First-principles data

With RPBE//r2SCAN+rVV10, we obtain for the reaction O-Si(NCO)3* + NH3 → O-Si(NCO)2(NH2)* + HNCO (co-reactant's ligand exchange; following O-H* + Si(NCO)4 → O-Si(NCO)3* + HNCO; the grafted Si is bonded to one O of the surface) on α-cristobalite SiO2(101) with a single-silanol density of 4.9 nm⁻² (periodic cell with a 1.63 nm² cross section) (remark: not checked against measurements; other bonds change too; the reference surface relaxed to a lower form) an E_rxn (non-interacting reactants to non-interacting products) of 0.20 eV, a ΔE (separated reactants → adsorbed products, before desorption) of 0.01 eV and a desorption energy E_des of the gaseous product of 0.19 eV.

With RPBE//rev-vdW-DF2, we obtain for CH2CCHCCH2* → CH2CCCCH2* + H* on the Sc/Si-terminated ScSi(010) surface (lattice constants c < a < b) (remark: not checked against measurements) a reaction energy with each species adsorbed separately of -0.12 eV.

With r2SCAN+rVV10, we obtain for the reaction La-O + HBr → La-Br + H-O of one molecule with one La-O bond in La2Si2O7 in the amorphous state (average of 3 typical bonds) (remark: this method missed its lab check on reaction energies; a learned potential made the glass; the search is unsure in glasses with a metal; at some sites the attacked bond doesn't fully break; at some sites it includes a lasting rearrangement of the glass) an energy of the product minus that of the free molecule plus the empty glass of 0.23 eV.

With r2SCAN+rVV10//rev-vdW-DF2, we obtain for the reaction HfCp2* → Hf(cyclo[CCHCHCHCH])(Cp)* + H* on Hf/N-terminated HfN(100) (remark: this method puts whole depositions too far uphill) a reaction energy with each species adsorbed separately of -0.85 eV.